## 3R-MoSe2, selenium-site oxygen (OSe)
the study of a defect (r2SCAN+rVV10, against HSE06's band edges) results
defect's formation energy in mid-gap, under the growth that favours it: 0.67 eV
defect's formation energy in mid-gap on its cheapest site, under the growth that favours it: 0.67 eV

## Ca2ZnSi2O7 (P-42_1m, No. 113)
HSE results
theoretical least direct gap: 6.27 eV